When the reaction HF* → F* + H* on Mo(110) precovered with 10.7 F per nm² (1.12 nm² cell) is calculated with rev-vdW-DF2 (remark: this method missed its lab check on clean surfaces' barriers; the layer has a lower arrangement that the search missed; the layer rearranges into a higher form than its reference, and a lower one may exist), the energy of the transition state less that on the clean surface, both relative to the gas is 0.18 eV.